Simulation summary

| formula | case | method | remark | initial-state oxygen 1s core-electron binding energy minus its mean value in the film without defects [eV] | change in the atom's initial-state O 1s binding energy on introducing the defect [eV] |
|---|---|---|---|---|---|
| InGaZnO4 in a low-density amorphous state at 5.53 g/cm³ | O atom (bonded to 3 In and 1 Ga; 2.73 Å from the defect) at interstitial H (charge +1; as a hydroxyl; nearest metals In at 2.6 Å, In at 2.6 Å, Zn at 2.8 Å, Ga at 3.0 Å and Ga at 3.0 Å) | DFT (r2SCAN) | not checked against measurements; a learned potential made the glass; without the cell's charged background, about 0.2 eV higher per unit of positive charge; with the core hole its sign may differ | 0.35 | 0.12 |